Simulation summary

Compound	Symmetry	System	Method	Remark	Barrier height min(Φe, Φh) from CdTe at the HSE06 level [eV]	VBO for holes coming from CdTe (HSE06, most stable face) [eV]	Electron injection barrier from CdTe at the most stable face (HSE06) [eV]
AlCuTe2	I-42d, #122	(110) face	band alignment (HSE06, as a correction to r2SCAN+rVV10)	-	-0.31	-0.31	1.00
O3PdSe	P2_1/m, #11	(001) face	band alignment (HSE06, as a correction to r2SCAN+rVV10)	-	0.51	0.68	0.51
Ho2O2Se	P-3m1	(01-11) surface	band alignment (HSE06, as a correction to r2SCAN+rVV10)	4f levels left out	-0.33	-0.33	1.93